Simulation summary

Formula, Symmetry, System, Method, Remark, Result, experiment
Cs4TlF5, "C2/m, #12", -, GGA-PBEsol, -, bulk modulus B_0 36 GPa, -
W2CSi, "R-3m, #166", at a pressure of 3 GPa, GGA-PBE, -, density of states within about 0.2 eV of the Fermi energy 0.540 states/eV per atom; ⟨v_F⟩ 5.054 10⁵ m/s, -
PbSrZr2O6, "Amm2, #38", -, mBJ, -, theoretical electronic band gap 4.5 eV, -
Ti3Co3Ge2Si, "P-6, #174", -, MS2, -, theoretical electronic band gap 0.0 eV, -
LaLuTaNbO8, "P2, #3", "(010) biaxial strain, ε_∥ = +2%, ε_⊥ = 0", r²SCAN, -, m_e* 2.63 m_0, -
TaN, Fm-3m, on the lattice of ZrN, PET-OMat-S (machine-learned potential), -, bulk modulus B_0 214 GPa, unstrained TaN (phase not stated): bulk modulus 288 GPa
Li3Ga3VO8, "C2/m, #12", -, PBE+U, -, largest local magnetic moment (spin contribution) 0.990 μ_B, -
GeSi7C8, P3m1, +0.75% uniaxial strain along [0001], HSE06@PBE, -, theoretical E_g (direct) 4.372 eV, -
BiAlO3, "R3m, #160", -, PET-MAD-S 1.6 (machine-learned potential), -, average volume per atom 11 Å3/atom, -
Co2IrPd2Si5, "P4mm, #99", -, r²SCAN, -, average volume per atom 12 Å3/atom, -
GeSi7, Pmm2, at 2 GPa, PET-OMat-S (machine-learned potential), without LO-TO splitting, highest Γ-point phonon frequency 509 cm-1, -
Fe7Co4Ni3, P4/mmm, -1% uniaxial strain along [001], GGA-PBE, -, average transverse strain 0.500 %, -
TaTiCN, R3m, -, GGA-PBEsol, -, density of states within about 0.2 eV of the Fermi energy 0.327 states/eV per atom; ⟨v_F⟩ 6.811 10⁵ m/s, -
CoCl2, P-3m1, on the lattice of CoBr2, rVV10, without LO-TO splitting, highest Γ-point phonon frequency 220 cm-1, -
KAgBr2, "P-3m1, #164", -, GGA-PBE, -, average volume per atom 30 Å3/atom, -
Ti3GeO8, Cmmm, -, GGA-PBEsol, -, theoretical E_g (direct) 1.425 eV, -
HfCoPdSi2, "Cmme, #67", -, LDA, -, density of states within about 0.2 eV of the Fermi energy 0.601 states/eV per atom, -
ReSSe, "P-6m2, #187", -, GGA-PBEsol, doubtful: it includes the strain energy of another functional's geometry, ΔE_f -0.2 eV/atom, -
Al4TeSeS2, P3m1, -, PBE+D3(BJ), -, ΔE_f -0.6 eV/atom, -
Pd2BiSn, "P-6m2, #187", -, PET-OMAD-S (machine-learned potential), -, bulk modulus B_0 104 GPa, -
wurtzite MgTe, -, biaxially strained by +2% in the (0001) plane, GW (G0W0 from PBE), -, theoretical E_g (direct) 3.311 eV, "unstrained MgTe (β, wurtzite, P63mc): band gap 3.49 eV (direct)"
SnAs2S4, Pnma, -, r²SCAN, doubtful: it includes the strain energy of another functional's geometry, ΔE_f -0.2 eV/atom, -
ordered ZnS0.5Se0.5, "P-4m2, #115", -, AM05, -, ΔE_f -0.7 eV/atom, -
ordered Cr2Ga0.5Al0.5C, "P-6m2, #187", biaxially strained by +0.5% in the (0001) plane, GGA-PBE, -, density of states within about 0.2 eV of the Fermi energy 0.859 states/eV per atom; strain-induced change in total energy 0.628 meV/atom; mean in-plane stress (negative in compression) 1.724 GPa, -
NbCoTe2, -, "2D sheet, in-plane ε_xx = ε_yy = +2%", MACE-MPA-0 (machine-learned potential), -, strain-induced change in total energy 7.918 meV/atom; mean in-plane stress (σ_xx + σ_yy)/2 (negative in compression) 1.926 N/m, -
HfTe2, "P-3m1, #164", -, PBE+D3(BJ), -, density of states within about 0.2 eV of the Fermi energy 0.296 states/eV per atom; ⟨v_F⟩ 5.088 10⁵ m/s, -
IrRh2, P-3m1, "-2.4% biaxial strain in the (0001) plane, other dimensions held", PW91, -, density of states within about 0.2 eV of the Fermi energy 1.131 states/eV per atom, -
ZrW2N3, "Immm, #71", -, WC, -, ΔE_f -0.9 eV/atom, -
ScInGa2O6, "R3, #146", -, HSE06, -, theoretical electronic band gap 4.2 eV, -
ordered InP0.875As0.125, "Cm, #8", biaxially strained by -3% in the (010) plane, r²SCAN, -, average volume per atom 25 Å3/atom, -
MnFe2Pt3Ni6, Pmm2, +1.5% shear strain between [001] and [100], GGA-PBEsol, -, total magnetic moment per atom 1.2 μ_B/atom, -
ordered HgS0.4Se0.4Te0.2, "C222, #21", -, PBEsol+D3(BJ), doubtful: it includes the strain energy of another functional's geometry, energy difference ΔE with respect to the Imm2 arrangement having 29% dissimilar-atom pairs -0.195 meV/atom, -